Computed values

amorphous SiO2 with 4.1 OH per nm², band of the umbrella of CH3 bonded to C (mixed with the wag of CH2 bonded to C and N; 4 modes per cell) at the reacting site before the step O-H* + O-Hf(NEtMe)3* → (O)2Hf(NEtMe)2* + HNEtMe (earlier: Hf(NEtMe)4 binds at O-H and loses NEtMe as HNEtMe), 1.5 nm² cell by GGA-PBEsol (remark: such values missed their lab check in r2SCAN+rVV10; one small patch, and a learned potential made the glass) => mean harmonic wavenumber weighted by IR intensity 1338 cm⁻¹